Compound  Symmetry  Theory  Al2PSb–Ga2PSb mixing energy (Pmc21 endmembers as reference) [meV per atom]
ordered Al0.25Ga0.75P0.5Sb0.5  Pm, #6  LDA  3.650